Calculated properties

crystal; symmetry; case; functional; remark; result
TaVCN; P4/mmm; -; revPBE; -; net magnetization 0.2 μB/atom
PtNiGeSi; Pmn21; +1% uniaxial strain along [010]; DFT-PBE; -; "first-shell Ni bond distance (max.) 3.098 Å; mean ε_trans -0.410 %"
Sn3Sb4; P63/m; -; MS2; doubtful: it includes the strain energy of another functional's geometry; E_f 0.2 eV/atom
Ga5AlP6; Cm; +2% biaxial strain in the (001) plane; DFT-PBE; -; conduction-band effective mass 0.17 m0
HfWVC3; P-3m1; at 10 GPa; MACE-MPA-0 (machine-learned potential); without LO-TO splitting; highest phonon wavenumber at q = 0 (without LO–TO splitting) 673 cm⁻¹
SnPbSi4Ge6; C222; -; SevenNet-l3i5 (machine-learned potential); -; atomic volume 25 Å³ per atom
Ca2ZrTiO6; P4/mmm; -; r2SCAN+rVV10; -; computed minimum direct band gap 3.005 eV
AgInCuSn; Pm; +2.4% biaxial strain in the (001) plane; DFT-PBEsol; -; computed band gap 0.0 eV